We ran r²SCAN on Zr₃Ge₃N₈ (space group #146) (under biaxial strain of -1% in the (0001) plane) (remark: doubtful) and found that its average electron effective mass is 1.80 m_e.
When ScGaAl₂N₄ (scandium gallium aluminum nitride) (space group #8) (at p = 10 GPa) is calculated with PBEsol, the average electron effective mass is 0.30 m_e.
When MgLaScO₄ (magnesium lanthanum scandium oxide) (space group #107) (in the unit cell of MgLaLuO₄) is calculated with PBEsol, the average electron effective mass is 0.64 m_e.
We ran PBE on rutile HfO2 (space group P42/mnm) and found that its average electron effective mass is 0.77 m_e.
We ran GFN1-xTB (tight binding) on GeSi₃C₄ (space group #156) (ε_[0001] = -0.75%, uniaxial) and found that its average electron effective mass is 0.61 m_e.
We ran PBEsol on GeHfO₄ (space group #150) and found that its average electron effective mass is 0.67 m_e.
When Pb₃Ti₂SnO₉ (lead titanium tin oxide) (space group #123) is calculated with PBEsol, the average electron effective mass is 0.69 m_e.
When Al₂AsSb (space group #160) is calculated with PBE, the average electron effective mass is 0.09 m_e.
We ran LDA on CaFCl (space group #129) (under biaxial strain of -1.5% in the (001) plane) and found that its average electron effective mass is 0.59 m_e.
When silica (space group #139) (at p = 3 GPa) is calculated with PBEsol, the average electron effective mass is 0.61 m_e. In experiments on SiO2 (amorphous), the electron mass is 0.5 m_e (film, tunnelling effective mass, thermally grown thin oxide, Fowler-Nordheim tunnelling).
When SrMn2O4 (space group C2/c) is calculated with WC, the average electron effective mass is 1.46 m_e.
We ran LAK on Ba3SrNb2O9 (space group P63/mmc) (remark: doubtful) and found that its average electron effective mass is 1.17 m_e.
We ran PBE on CSi3O8 (space group C2/m) and found that its average electron effective mass is 2.01 m_e.
When CdZn₃O₄ (cadmium zinc oxide) (space group #8) (at p = 12 GPa) is calculated with PBE+D3(BJ), the average electron effective mass is 0.10 m_e.
When NaLiS₂ (sodium lithium sulfide) (space group #194) (under biaxial strain of +1.5% in the (0001) plane) is calculated with PBE, the average electron effective mass is 0.41 m_e.
We ran PBE on Sc₂AlBN₄ (space group #6) (in the unit cell of Ga₂AlBN₄) and found that its average electron effective mass is 1.05 m_e.
We ran PBE on Zn2SSe (space group P3m1) and found that its average electron effective mass is 0.13 m_e.
We ran r²SCAN on WV₂MoO₁₀ (tungsten vanadium molybdenum oxide) (space group #81) and found that its average electron effective mass is 1.37 m_e.
When GeSnBr2I2 (space group R3m) (+2.4% uniaxial strain along [1-100]) is calculated with PBE, the average electron effective mass is 0.38 m_e.
We ran PBE+D3(BJ) on CsCdF₂I (space group #47) and found that its average electron effective mass is 0.35 m_e.
When La2ScAlO6 (space group P4/mmm) (at 2 GPa) is calculated with r²SCAN, the average electron effective mass is 0.60 m_e.
We ran PBE on CdZnW₂O₈ (cadmium zinc tungsten oxide) (space group #3) (under biaxial strain of +1.6% in the (100) plane) (remark: doubtful) and found that its average electron effective mass is 1.70 m_e.
When Mg₃ZnO₄ (magnesium zinc oxide) (space group #156) is calculated with LDA, the average electron effective mass is 0.31 m_e.
We ran PBE on WMoS2Se2 (space group P-6m2) and found that its average electron effective mass is 0.50 m_e.
We ran r²SCAN+D3(BJ) on AlB₇N₈ (space group #8) (at p = 2 GPa) and found that its average electron effective mass is 1.63 m_e.
When Pb2SbNbO6 (space group Amm2) (+2.4% biaxial strain in the (001) plane) is calculated with PBE, the average electron effective mass is 0.52 m_e.
When LaNbO4 (space group P-4m2) is calculated with PBEsol (remark: doubtful), the average electron effective mass is 0.65 m_e.
When BaSrTi2O6 (space group Fm-3m) is calculated with WC, the average electron effective mass is 0.60 m_e.
When CdZn5O6 (space group Pmm2) is calculated with PBEsol, the average electron effective mass is 0.09 m_e.
We ran PBE on Mg₂ZrTiO₆ (magnesium zirconium titanium oxide) (space group #123) and found that its average electron effective mass is 0.26 m_e.
We ran PBEsol on BaHgF₄ (barium mercury fluoride) (space group #166) and found that its average electron effective mass is 0.57 m_e.
We ran vdW-DF-cx on ScZnAlO4 (space group R3m) (-1% biaxial strain in the (0001) plane) and found that its average electron effective mass is 0.41 m_e.